Sc4TiAu5 (space group P4/mmm) / r2SCAN / volume-normalized absorption cross section of a small nanosphere in water (400–700 nm): 27 μm²/μm³ / volume-normalized absorption cross section of a small nanosphere in water (700–1350 nm): 8.2 μm²/μm³
orthorhombic C9H20N2O4 (space group Cmc21, #36) / r2SCAN+rVV10 / c-axis electron effective mass: 9.1 mₑ / electron effective mass me* along the b direction: 16 mₑ / electron effective mass along a: 29 mₑ